First-principles data

According to WC, Ag2GaTlO4 (space group P-3m1) has a DOS within ~0.2 eV of EF of 0.219 states/eV per atom.

According to LDA+SOC, TaMoVCrC2 (space group P4mm) (+2% uniaxial strain along [110]) has a DOS within ~0.2 eV of EF of 0.545 states/eV per atom.

At the r2SCAN level, SrNiSi (space group #129) (under biaxial strain of -1% in the (001) plane) shows a DOS within ~0.2 eV of EF of 0.554 states/eV per atom, an E_strained − E_unstrained of 1.513 meV per atom and an average in-plane stress (tensile positive) of -1.050 GPa.

According to HISS, PbCd₄SeTe₄ (space group #139) has a DOS within ~0.2 eV of EF of 0.226 states/eV per atom.

According to BLYP, BaCa₂La (space group #123) (remark: doubtful: it relaxed to a cell whose proportions differ from the given one's by over 8%) has a DOS within ~0.2 eV of EF of 1.321 states/eV per atom and an average Fermi velocity of 2.159 10⁵ m/s.

Measurements on unstrained MnAl (τ, P4/mmm) find an ordered moment of 1.94 μB (for Mn). According to LDA, MnAl (space group Pm-3m) (+1.6% biaxial strain in the (110) plane, other dimensions held) has a DOS within ~0.2 eV of EF of 1.097 states/eV per atom, an average Fermi velocity of 2.587 10⁵ m/s, a spin polarization P close to the Fermi level of -82.67 %, a maximum site-projected spin moment of 1.792 Bohr magnetons, an E_strained − E_unstrained of 7.696 meV per atom and an average in-plane stress (tensile positive) of 6.162 GPa.

At the vdW-DF3-opt2 level, La₆Cu₃Ni (space group #38) shows a DOS within ~0.2 eV of EF of 1.095 states/eV per atom.

At the HSE06 level, LaRhGa₆ (space group #123) shows a DOS within ~0.2 eV of EF of 0.277 states/eV per atom.

At the r2SCAN level, YNi₂Al₃ (space group #191) shows a DOS within ~0.2 eV of EF of 0.491 states/eV per atom.

At the HSEsol+SOC level, Pt2Ag5 (space group C2/m) shows a DOS within ~0.2 eV of EF of 0.231 states/eV per atom.

At the MS2 level, La2Rh (space group R-3m) (-2.4% biaxial strain in the (0001) plane, other dimensions held) shows a DOS within ~0.2 eV of EF of 1.068 states/eV per atom and an average Fermi velocity of 3.534 10⁵ m/s.

At the LDA level, CaCu4As2 (space group R-3m) shows a DOS within ~0.2 eV of EF of 0.210 states/eV per atom.

At the r2SCAN+SOC level, Ti5Mo3 (space group Cmmm) shows a DOS within ~0.2 eV of EF of 1.218 states/eV per atom.

According to HSEsol+SOC, BaYPt2 (space group P4/mmm) (on the lattice of CaYPt2) has a DOS within ~0.2 eV of EF of 0.310 states/eV per atom and an average Fermi velocity of 7.233 10⁵ m/s.

At the vdW-DF level, LaCoO3 (space group R-3c) shows a DOS within ~0.2 eV of EF of 0.477 states/eV per atom.

According to optB88-vdW, ordered TiZnIn₀.₅Ga₀.₅ (space group #187) has a DOS within ~0.2 eV of EF of 0.364 states/eV per atom.

At the rSCAN level, CSi₃ (space group #187) shows a DOS within ~0.2 eV of EF of 0.130 states/eV per atom.

At the LDA level, Ni₂AlSi (space group #225) shows a DOS within ~0.2 eV of EF of 0.289 states/eV per atom and an average Fermi velocity of 8.131 10⁵ m/s.

According to PBEsol, AgIn2BiS2 (space group I-4m2) has a DOS within ~0.2 eV of EF of 0.169 states/eV per atom, a Voigt–Reuss–Hill shear modulus of 11.38 GPa, an aggregate Young's modulus Y (VRH) of 31.74 GPa, a C11 of 75.30 GPa, a C12 of 37.66 GPa and a C13 of 43.98 GPa.

At the HSE06 level, InGeSb (space group #186) (lattice parameters set to InSnSb values) shows a DOS within ~0.2 eV of EF of 0.335 states/eV per atom.

At the r2SCAN level, Ti₆C (space group #162) shows a DOS within ~0.2 eV of EF of 0.730 states/eV per atom.

At the r2SCAN level, V₃MoSi₂Ge₂ (space group #25) shows a DOS within ~0.2 eV of EF of 0.606 states/eV per atom.

According to r2SCAN, TaZnGa₂ (space group #123) has a DOS within ~0.2 eV of EF of 0.452 states/eV per atom, an average Fermi velocity of 6.679 10⁵ m/s, an isotropically averaged Drude plasma energy of 6.894 eV, an ab-plane unscreened plasma frequency of 6.847 eV, an ωp ∥ c of 6.987 eV and a ρ0λ averaged over transport directions of 8.958 10⁻¹⁶ Ω m².

According to OFR2, Sr2Li2CoO2S2 (space group I4/mmm) (-0.75% uniaxial strain along [001]) has a DOS within ~0.2 eV of EF of 0.253 states/eV per atom, a spin polarization P close to the Fermi level of -61.65 % and a maximum site-projected spin moment of 1.337 Bohr magnetons.

According to AM05, NiAuIn₂ (space group #160) (lattice parameters set to NiAuAg₂ values) (remark: doubtful) has a DOS within ~0.2 eV of EF of 0.524 states/eV per atom and an average Fermi velocity of 5.284 10⁵ m/s.

According to r2SCAN+SOC, Y₂Zn₆Mg (space group #164) has a DOS within ~0.2 eV of EF of 0.648 states/eV per atom.

At the PBEsol level, TaCo₂B₄ (space group #71) shows a DOS within ~0.2 eV of EF of 0.277 states/eV per atom, a Voigt–Reuss–Hill shear modulus of 207.8 GPa, an aggregate Young's modulus Y (VRH) of 511.5 GPa, a Poisson's ratio (Voigt–Reuss–Hill average) of 0.231, a longitudinal sound speed in the polycrystalline material of 7.783 km s⁻¹ and a transverse sound velocity vt of the polycrystalline aggregate of 4.605 km s⁻¹.

According to vdW-DF-C09, Au2AgZn (space group C2/m) has a DOS within ~0.2 eV of EF of 0.278 states/eV per atom, an average Fermi velocity of 10.95 10⁵ m/s, an isotropically averaged Drude plasma energy of 8.120 eV and a ρ0λ averaged over transport directions of 9.326 10⁻¹⁶ Ω m².

At the optB88-vdW level, IrRhAl4 (space group C2/m) shows a DOS within ~0.2 eV of EF of 0.226 states/eV per atom.

According to PBEsol, PtMn3B2 (space group Fmm2) has a DOS within ~0.2 eV of EF of 0.944 states/eV per atom, a spin polarization P close to the Fermi level of 43.86 % and a maximum site-projected spin moment of 1.879 Bohr magnetons.

At the LDA level, CoSiN₂ (space group #194) (lattice parameters set to CoCN₂ values) shows a DOS within ~0.2 eV of EF of 0.733 states/eV per atom.

At the LDA level, Pt₂CuIn (space group #225) shows a DOS within ~0.2 eV of EF of 0.438 states/eV per atom and an average Fermi velocity of 7.330 10⁵ m/s.